| Compound | Space group | System | experiment | Functional | Remark | Result |
|---|---|---|---|---|---|---|
| Au2HPSe4 | No. 1 | - | - | MS-PBEl | - | directionally averaged hole effective mass (harmonic mean) 1.154 m0 |
| BiNiV | No. 194 | - | - | SevenNet-0 (machine-learned potential) | not the ground state | ΔEf 0.3 eV atom⁻¹ |
| Ni3Sn4 | P-3m1 | on the lattice of Ge3Sn4 | - | DFT (LDA) | doubtful: the average over energy may be far from the value at the Fermi level itself, and can even change the other way | DOS within ~0.2 eV of EF 0.614 states/eV per atom |
| A7 P | R-3m | -3% biaxial strain in the (0001) plane | unstrained P (phase not stated): density = 1.83 g/cm³ (293 K) | r2SCAN+D3(BJ) | - | unit cell dimension a 3.336 angstrom; c 9.285 angstrom; mass per unit volume 3.448 g/cm³; mean nearest-neighbor separation 2.255 angstrom; d_min(P–first shell) 2.255 angstrom; largest P–ligand distance in the first coordination shell 2.255 angstrom |
| α-titanium | - | - | - | DFT-PBEsol | doubtful: the average over energy may be far from the value at the Fermi level itself, and can even change the other way | DOS within ~0.2 eV of EF 1.136 states/eV per atom |
| SnCdAg2S4 | No. 40 | constrained to the Ag2ZnSnS4 lattice | - | PBE0 | - | computed Eg^dir 1.874 eV |
| HfCe2O6 | No. 164 | -2% uniaxial deformation along [0001] | - | B3LYP | - | computed bandgap 3.5 eV |
| CrMn3S6 | R-3 | - | - | DFT-HSE06 | - | largest on-site spin moment 3.926 Bohr magnetons |
| PtTe5 | No. 65 | - | - | DFT-r2SCAN | - | computed bandgap 0.0 eV |
| C10H4N2S2 | P-1 | at 4 GPa | - | rVV10 | - | directionally averaged hole effective mass (harmonic mean) 1.195 m0 |
| Ti2N2O | No. 36 | - | - | RS-DDH | - | computed bandgap 3.5 eV |
| Na2H4InO4Br | No. 129 | - | - | GW (G₀W₀@r2SCAN) | - | computed bandgap 6.1 eV |